Formula, Symmetry, Case, Method, Theoretical direct band gap [eV], observed
AgTaO3, R3c, -, r2SCANh, 3.30, -
Hg3Se2Br2, "C2/m, no. 12", structure relaxed with r2SCAN+rVV10, LC-ωPBE, 7.16, band gap = 2.22 eV (direct)